ωB97M-V//r2SCAN+rVV10 gives Ti(OMe)4 adsorbed on hydroxylated α-Al2O3(0001), with 15.3 bridging OH per nm² (coverage 0.73 per nm², intact) (remark: not checked against measurements; counts from the monomer, though the vapour can be largely dimers) an Ead (negative values indicate attraction to the surface) of -1.40 eV.
r2SCAN+rVV10 gives pyridine adsorbed on dried amorphous SiO2, with strained, exposed Si and 1.4 free OH per nm² (coverage 0.69 per nm², intact) (remark: this method missed its lab check; one small patch, and a learned potential made the glass; the surface is metastable, as it has a lower form) an Ead (negative values indicate attraction to the surface) of -1.85 eV.